Simulation summary

At the r2SCAN+rVV10 level, La3NOTe2 (Pnma) shows an avg. Bader charge (La) of 1.87 e, an avg. Bader charge (O) of -1.35 e, an avg. Bader charge (N) of -1.70 e and an avg. Bader charge (Te) of -1.28 e.